First-principles data

- CsSiAsTe in P-43m, cubic: r²SCAN density 2.93 g/cm³, energy above competing phases 112 meV/atom, cohesive energy 3.15 eV/atom